Computed values

amorphous In-Ga-Zn oxide (In:Ga:Zn = 1:2:1), O atom (bonded to 1 In and 2 Ga; 2.98 Å from the defect) at an O vacancy (charge +2; the missing O was bonded to 1 In and 2 Ga; nearest metals Ga at 2.1 Å, In at 2.4 Å, Ga at 2.5 Å, Ga at 3.2 Å and Ga at 3.4 Å); DFT (r2SCAN) (remark: not checked against measurements; a learned potential made the glass; without the cell's charged background, about 0.2 eV higher per unit of positive charge; with the core hole its sign may differ); initial-state contribution to the O 1s binding energy shift from the average over O atoms in the defect-free film 0.36 eV; initial-state O 1s core-level shift (CLS) from the same atom's binding energy in the pristine structure 0.29 eV
α-cristobalite SiO$_{2}$(101) slab terminated by 4.9 single Si–OH groups per nm² of surface, etch step (*O)3SnF + HCl(g) → (*O)2SnClF···*OH (HCl adding across the Sn-O back bond; Sn in place of the reacting Si atom), simulation box with 1.63 nm² in-plane area; transition-state theory on RPBE//r2SCAN+rVV10 (remark: r2SCAN+rVV10 missed its lab check on barriers); log10(r/s⁻¹) for barrier crossing per vacant site from the gas at 1 Torr and 25 °C -0.9; log10(r/s⁻¹) for barrier crossing per vacant site from the gas at 1 Torr and 250 °C 0.5; log10(r/s⁻¹) for barrier crossing per vacant site from the gas at 1 Torr and 600 °C 1.4; base-10 logarithm of the first-order rate constant in s⁻¹ for reaction of the adsorbed reactant at 25 °C 7.3
Al(CH$_{3}$)F_ads on rhodium (211); rev-vdW-DF2 (remark: some starts fell apart, so it may be short-lived); minimum adsorbate–surface Al–Rh distance 2.40 Å; minimum adsorbate–surface C–Rh distance 2.15 Å; adsorbate Al–C bond length 2.38 Å; maximum C-H bond length within the adsorbate 1.11 Å; adsorbate Al–F bond length 1.67 Å
amorphous phase of In-Ga-Zn-O with 5:1:3 cation stoichiometry, O atom (bonded to 2 In and 2 Zn; 2.91 Å from the defect) at interstitial H (charge +1; as a hydroxyl; nearest metals Zn at 2.3 Å, Zn at 2.6 Å, In at 2.6 Å, In at 2.6 Å and Ga at 2.8 Å); DFT (r2SCAN) (remark: not checked against measurements; a learned potential made the glass; without the cell's charged background, about 0.2 eV higher per unit of positive charge; with the core hole its sign may differ); initial-state contribution to the O 1s binding energy shift from the average over O atoms in the defect-free film -0.14 eV; initial-state O 1s core-level shift (CLS) from the same atom's binding energy in the pristine structure 0.03 eV
free-standing (101) slab of polar orthorhombic (Pca21) HfO$_{2}$ with 8 cation layers, polar axis along c, under +1.5% biaxial strain, 1 OH⁻ adsorbed on the positive surface and 1 H⁺ on the negative surface per 37 Å² cell; HSE06 on r2SCAN+rVV10 geometries (remark: not checked against measurements; sensitive to the arrangement of H; the k-mesh can miss a band edge); electron affinity of the P+ face measured from the bulk E$_{C}$ 2.46 eV; bulk-based EA of the negatively polarized surface 0.62 eV
clean (110) facet of W, reaction Mo(CO)6 → Mo(CO)5* + CO* at a full inhibitor layer of trichloro(propyl)silane (bound by Si(nPr)Cl3 → SiC3H7* + 3 Cl*; 1.3 per nm²), less one molecule per cell,, 1.48 nm² supercell, gas pressure 10 Pa; transition-state theory on rev-vdW-DF2//r2SCAN+rVV10 (remark: not checked against measurements; from a constrained structure, not a true saddle; with estimated vibrations); log10 of the net turnover frequency in s⁻¹ at 150 °C, neglecting competing reactions 4.1; log10 of the net turnover frequency in s⁻¹ at 250 °C, neglecting competing reactions 3.7; log10 of the net turnover frequency in s⁻¹ at 350 °C, neglecting competing reactions 3.2
gas-phase dissociative electron attachment e⁻ + ZrCl(NMe2)2 → Zr(NMe2)2⁻ + Cl; PBE0-D3(BJ)//ωB97X-D3(BJ) (remark: not checked against measurements); thermochemical reaction threshold ΔE(0 K) 5.14 eV
bare Si(100) p(2×2) surface with tilted dimers, surface Si atom (bonded to 3 Si, and to C of the adsorbate; 0.2 Å below the adsorbate-free surface's top heavy atom) beside reacted SiMe3(OMe) (split into C3H9OSi (on Si) and CH3 (on Si)), surface coverage 0.85 nm⁻²; PBEsol ΔSCF on r2SCAN+rVV10 geometries (remark: its lab check passed, but had no case like this; other products may be lower); BE(Si 2p3/2) relative to E$_{vac}$ of the surface prior to adsorption (single-line experimental calibration) 104.34 eV; Si 2p3/2 BE shift from the substrate signal 0.00 eV